[r2SCAN] AgNi2Zr2 (100) surface (P4/mbm, no. 127), ISPIN = 1: specific surface energy = 2.00 J m⁻²
[r2SCAN] AuScSi (0001) surface (P-6m2, no. 187): specific surface energy = 1.40 J m⁻²
[r2SCAN] CaCu4As3 (P4/mmm), (103) surface: specific surface energy = 0.57 J m⁻²
[r2SCAN] Cr3Nb3N (111) surface (Fd-3m, no. 227): specific surface energy = 2.37 J m⁻²
[r2SCAN] AlFe2Tm (10-11) surface (P6_3/mmc, no. 194): specific surface energy = 1.78 J m⁻²
[r2SCAN] CsCl-type MgPd (Pm-3m), (211) surface: specific surface energy = 1.37 J m⁻²
[r2SCAN] Ni2La2O5 (101) surface (C2/c, no. 15): specific surface energy = 1.15 J m⁻²
[r2SCAN+rVV10] LaNa3O3 (210) surface (Pm-3m, no. 221): specific surface energy = 0.91 J m⁻²
[RPBE] Zn5Pd4La2 (131) surface (Fmmm, no. 69): specific surface energy = 0.83 J m⁻²
[r2SCAN+rVV10] MgGe2B2O8 (110) surface (P-1, no. 2): specific surface energy = 0.77 J m⁻²
[r2SCAN+rVV10] TlBC4N4 (thallium tetracyanoborate) (I4_1/a, no. 88), (103)-oriented surface: specific surface energy = 0.24 J m⁻²
[r2SCAN+rVV10] CdC2O2N2H6I2 (010) surface (P-1, no. 2): specific surface energy = 0.14 J m⁻²
[r2SCAN] SnAuTi6 (201) surface (Pm-3, no. 200): specific surface energy = 1.96 J m⁻²
[r2SCAN] ZnRh3Sr2 (10-11) surface (R-3m, no. 166): specific surface energy = 1.02 J m⁻²
[PBEsol] Sc4Sn3 (I-43d), (100) surface: specific surface energy = 1.26 J m⁻²
[r2SCAN] MoN2 (molybdenum dinitride) (P-6m2, no. 187), (10-12)-oriented surface (remark: may be polar): specific surface energy = 2.49 J m⁻²
[r2SCAN+rVV10] W7AgSe16 (001) surface (Cm, no. 8): specific surface energy = 0.19 J m⁻²
[r2SCAN] HfZn2O4 (100) surface (P4_122, no. 91), differently terminated: specific surface energy = 1.53 J m⁻²
[r2SCAN] CaY2O4 (Pnma), (102) surface: specific surface energy = 1.24 J m⁻²
[r2SCAN] Nb5In (C2/m), (31-1) surface: specific surface energy = 2.15 J m⁻²
[r2SCAN] Ag2BeSiTe4 (I-42m), (001) surface: specific surface energy = 0.38 J m⁻²
[r2SCAN] Sc2GeO2 (101) surface (I4/mmm, no. 139): specific surface energy = 0.46 J m⁻²
[r2SCAN] Al3Pd5 (001) surface (I4/mmm, no. 139): specific surface energy = 1.46 J m⁻²
[r2SCAN] rock salt lead polonide (311) surface: specific surface energy = 0.28 J m⁻²
[r2SCAN] Sn2CuCoHf2 (111) surface (I-42d, no. 122), ISPIN = 1 (remark: may be polar): specific surface energy = 2.02 J m⁻²
[r2SCAN] WBi6O12 (14-50) surface (R-3, no. 148): specific surface energy = 0.28 J m⁻²
[r2SCAN+rVV10] Rb2MoO4 (rubidium molybdate) (C2/m, no. 12), (10-1)-oriented surface: specific surface energy = 0.34 J m⁻²
[r2SCAN] Be2AsN3 (Cmc21), (010) surface: specific surface energy = 1.69 J m⁻²
[r2SCAN+rVV10] Ti3N2 (Immm), (010) surface: specific surface energy = 2.09 J m⁻²
[r2SCAN] Fe2Ni9Cu (P4/mmm), (113) surface: specific surface energy = 2.19 J m⁻²
[r2SCAN] CdTi2N (0001) surface (P6_3/mmc, no. 194): specific surface energy = 1.66 J m⁻²
[r2SCAN] Cu3RhMg2 (10-17) surface (R-3m, no. 166): specific surface energy = 1.54 J m⁻²